Computed values

Formula, System, Method, Remark, Result
"slab model of the orthorhombic Pca21 Hf0.5Zr0.5O2 (001) surface (free-standing, 6 cation layers)", "1 O removed per 26 Å² on each side and 2 Cl added for each one removed, polar axis along [001], Hf and Zr on alternating planes, faces identified by the as-cut polarization", r²SCAN+rVV10, "not checked against measurements; the film left that phase as it relaxed, and what it became depends on the search", "excess energy per surface area (mean of both faces, relative to the crystal and free HCl and H2O at 0 K) 1.229 J/m²; energy relative to the bulk monoclinic (P21/c) phase and free HCl and H2O at 0 K 377.4 meV per cation; vacuum level at the polarization's positive face minus that at its negative face -0.07 eV"
"slab model of the orthorhombic Pca21 ZrO2 (001) surface (free-standing, 6 cation layers)", "4 H2O added per 27 Å² cell on each of the two surfaces, polar c axis, (+) and (−) faces those of the as-cut slab", LDA on r²SCAN+rVV10 geometries, "not checked against measurements; the film left that phase as it relaxed, and what it became depends on the search", "excess energy per surface area (mean of both faces, relative to the crystal and free H2O at 0 K) -1.818 J/m²; energy relative to the bulk monoclinic (P21/c) phase and free H2O at 0 K -464.7 meV per cation"
isolated HfO2(111) slab of 5 cation planes constructed from the rhombohedral R3 phase, "indexed on a 5.1 × 5.1 × 5.1 Å cell, in-plane lattice relaxed, with areas as cut, bare, faces named by its polarization as cut", r²SCAN on r²SCAN+rVV10 geometries, "not checked against measurements; the film left that phase as it relaxed, and what it became depends on the search", "excess energy per surface area (mean of both faces, relative to the crystal) 0.993 J/m²; energy relative to the bulk monoclinic (P21/c) phase 476.7 meV per cation; vacuum level at the polarization's positive face minus that at its negative face -2.41 eV"